Computed values

Q: What does DFT-r2SCAN give for MnAgZnIn intermetallic [P4mm, tetragonal]?
A: The lowest ω_opt(Γ) (< 0 if imaginary) is 75.94 cm⁻¹.